First-principles data

At the r2SCAN level, LiCuMnSe2 (P21/m) shows a heat of formation of -0.8 eV atom⁻¹.

At the r2SCAN level, Ca4SbPO (I4mm) shows a heat of formation of -1.9 eV atom⁻¹.

At the r2SCAN+U level, Ni4O5 (C2/m) shows a heat of formation of -1.0 eV atom⁻¹.

At the PBE level, AgMn3F10 (C2/m) shows a heat of formation of -2.2 eV atom⁻¹.

According to r2SCAN+rVV10, MnAs2S4 (Ibam) has a heat of formation of -0.4 eV atom⁻¹.

At the r2SCANh level, Pb2ZnTeO6 (R3) shows a heat of formation of -1.3 eV atom⁻¹.

At the r2SCAN+rVV10 level, Sr2CaSnSe4 (Cmmm) shows a heat of formation of -1.8 eV atom⁻¹.

According to r2SCAN+rVV10, ordered Rb1.5Na0.5O (Ibam) has a heat of formation of -1.1 eV atom⁻¹.

At the r2SCAN+U level, MnBrCl (Pnma) shows a heat of formation of -1.4 eV atom⁻¹.

According to r2SCAN+rVV10, AcGaN (C2/m) has a heat of formation of -0.9 eV atom⁻¹.

At the r2SCAN level, Ca3Pt4Ga4 (I-43m) shows a heat of formation of -0.9 eV atom⁻¹.

At the r2SCAN level, BeTa2O6 (P42/mnm) shows a heat of formation of -2.9 eV atom⁻¹.